First-principles data

Within SevenNet-l3i5 (machine-learned potential), the (0001) surface of Co2Si3 (space group P-3m1) (4.6 Å film) is found to have a specific surface energy of 1.15 J/m².

The (110) surface of MgScIrNi (space group F-43m) (6.6 Å film) was studied in r2SCAN+rVV10, where its specific surface energy equals 1.93 J/m².

Within PET-OMat-S (machine-learned potential), a (11-20)-oriented CaBaS2 surface (space group P6_3/mmc, No. 194) (film thickness 4.2 Å) is found to have a specific surface energy of 0.48 J/m².

Within PET-OMat-S (machine-learned potential), a (10-10)-oriented Au4Y2Mg3 surface (space group P-3m1, No. 164) (film thickness 8.2 Å) is found to have a specific surface energy of 0.95 J/m².

Within HSE06, the (010) surface of TiV2C2 (space group Immm) (4.0 Å film) (remark: doubtful: it includes the strain energy of another functional's geometry) is found to have a specific surface energy of 2.51 J/m².

The (010) surface of Ba2In2Bi2P (space group C2/m) (8.6 Å film) was studied in PET-OMAD-S (machine-learned potential), where its specific surface energy equals 0.46 J/m².

Within PBEsol+SOC, a (001)-oriented SnGaMn surface (space group I4/mmm, No. 139) (film thickness 6.1 Å) is found to have a specific surface energy of 0.93 J/m².

a (010)-oriented Sc4CP2 surface (space group Pbam, No. 55) (film thickness 5.2 Å) was studied in HSE06 (remark: doubtful: it includes the strain energy of another functional's geometry), where its specific surface energy equals 1.71 J/m².

a (110)-oriented Zn2CuTa surface (space group P4mm, No. 99) (film thickness 7.9 Å) was studied in HISS+SOC (remark: doubtful: it includes the strain energy of another functional's geometry), where its specific surface energy equals 1.91 J/m².

Within PBEsol, the (101) surface of AuPb3 (space group I-42m) (8.0 Å film) is found to have a specific surface energy of 0.48 J/m².

Within PET-OMat-S (machine-learned potential), a (100)-oriented Ni5V surface (space group Cmmm, No. 65) (film thickness 7.0 Å) is found to have a specific surface energy of 2.59 J/m².

Within PET-OMAD-S (machine-learned potential), a (110)-oriented SnTa2 surface (space group I4/mmm, No. 139) (film thickness 10.0 Å) is found to have a specific surface energy of 1.80 J/m².

The (11-20) surface of LaZrPd2Sb2 (space group P-3m1) (9.1 Å film) was studied in HSE12 (remark: doubtful: it includes the strain energy of another functional's geometry), where its specific surface energy equals 1.16 J/m².

Within WC, a (10-10)-oriented AlGeO3 surface (space group P-31m, No. 162) (film thickness 8.4 Å) (remark: doubtful: it includes the strain energy of another functional's geometry) is found to have a specific surface energy of 1.35 J/m².

The (010) surface of ScGaN2 (space group C2/m) (7.7 Å film) was studied in PBEsol (remark: doubtful: the cell's symmetry or starting geometry may have kept it from a lower structure), where its specific surface energy equals 2.50 J/m².

a (010)-oriented AlGaS3 surface (space group Pnma, No. 62) (film thickness 7.1 Å) was studied in HSE06, where its specific surface energy equals 0.42 J/m².

a (100)-oriented AlIn2AsSb2 surface (space group I-4m2, No. 119) (film thickness 4.4 Å) was studied in MS-B86bl (remark: doubtful: it includes the strain energy of another functional's geometry), where its specific surface energy equals 0.36 J/m².

Within SG4, a (100)-oriented Ba2HgSbBi surface (space group Cmc2_1, No. 36) (film thickness 7.4 Å) (remark: doubtful: it includes the strain energy of another functional's geometry) is found to have a specific surface energy of 0.59 J/m².

a (100)-oriented MoTi4C4 surface (space group I4/m, No. 87) (film thickness 6.8 Å) was studied in r²SCAN, where its specific surface energy equals 2.62 J/m².

a (110)-oriented AlZnAgSc surface (space group F-43m, No. 216) (film thickness 4.5 Å) was studied in PBEsol, where its specific surface energy equals 1.34 J/m².

Within r2SCAN+SOC, a (100)-oriented Tc2P3 surface (space group C2/m, No. 12) (film thickness 10.2 Å) (remark: doubtful: it includes the strain energy of another functional's geometry) is found to have a specific surface energy of 1.28 J/m².

Within r²SCAN, a (001)-oriented Al5Fe surface (space group Pmma, No. 51) (film thickness 13.9 Å) is found to have a specific surface energy of 1.37 J/m².

Within PET-OMat-S (machine-learned potential), a (010)-oriented Ni3Sb2As2 surface (space group P2_1/c, No. 14) (film thickness 15.9 Å) is found to have a specific surface energy of 0.72 J/m².

a (100)-oriented CdNa2SiSe4 surface (space group I-42m, No. 121) (film thickness 11.2 Å) was studied in HSE06, where its specific surface energy equals 0.17 J/m².